Simulation summary

formula & space group & functional & remark & result \\
\hline
La$_2$NaSbO$_6$ & #148 & r2SCAN & - & distance between the nearest antimony and oxygen atoms 1.98 angstrom; distance between the nearest sodium and oxygen atoms 2.28 angstrom; distance between the nearest lanthanum and oxygen atoms 2.37 angstrom \\
Mn$_2$MgSi$_4$O$_{12}$ & #5 & HSE06 & - & theoretical direct band gap 3.31 eV \\
Ag$_5$PTe$_6$ & #12 & HSE06 & - & theoretical bandgap 0.00 eV \\
C8H34Al2N6O16P4 & P-1 & r2SCAN+rVV10 & - & elastic constant C$_{24}$ 13.3 GPa; elastic constant C$_{25}$ -5.2 GPa; elastic constant C$_{26}$ -6.0 GPa; elastic constant C$_{34}$ 3.9 GPa; elastic constant C$_{35}$ -8.3 GPa; elastic constant C$_{36}$ -3.5 GPa \\
Ba$_6$Ca$_6$MgC$_{13}$O$_{39}$ & #146 & r2SCAN & - & valence-band hole effective mass within the ab plane 14 mₑ \\
Cr$_2$AlAg$_2$S$_6$ & #12 & r2SCAN & - & magnetization M 0.00 μB per atom \\
C$_{13}$H$_{13}$OP & #7 & r2SCAN+rVV10 & - & EFG V$_{zz}$ (P) -1.13 ×10²¹ V/m²; asymmetry parameter of the electric field gradient at P 0.79; EFG V$_{zz}$ (O) 8.49 ×10²¹ V/m²; asymmetry parameter of the electric field gradient at O 0.07; absolute value of the nuclear quadrupole coupling constant of oxygen 5.25 MHz; max. NQR freq. (O) 1.57 MHz \\
InZnZr$_2$ & #123 & r2SCAN & - & absorptive part of the interband relative permittivity at 3 eV 16; absorptive part of the interband relative permittivity at 5 eV 12 \\
InRh$_5$V$_4$ & #123 & r2SCAN & - & atomic volume 14.2 Å3/atom \\
MnErCsCl$_6$ & #149 & HSE06 & 4f levels left out & theoretical bandgap 5.52 eV \\
Bi$_3$In$_{12}$Mg & #123 & r2SCAN & - & width of the energy range where the principal components of Re ε differ in sign 0.00 eV; average interband ε₂ between 800 and 2500 nm 100 \\
anatase TiO$_2$ & - & r2SCAN & - & elastic constant C$_{11}$ 364 GPa; elastic constant C$_{12}$ 159 GPa; elastic constant C$_{13}$ 153 GPa; elastic constant C$_{33}$ 209 GPa; elastic constant C$_{44}$ 50.3 GPa; elastic constant C$_{66}$ 64.8 GPa \\
SrNi2Cu & R3m & r2SCAN & - & atomic volume 18.5 Å3/atom \\
V9GaGeSi & Pmm2 & r2SCAN & - & saturation magnetisation μ_0M_s 0.22 T; spin polarization at the Fermi level -32 % \\
SiAsS & P-1 & r2SCAN+rVV10 & - & effective mass of electrons at an angle of 16° to the crystallographic a axis 0.37 mₑ; m$_e$* at 15° from b 0.66 mₑ; electron effective mass at 3° from c* 2.1 mₑ \\
BiTl$_2$RbBr$_6$ & #146 & r2SCAN+rVV10 & - & theoretical bandgap 3.45 eV \\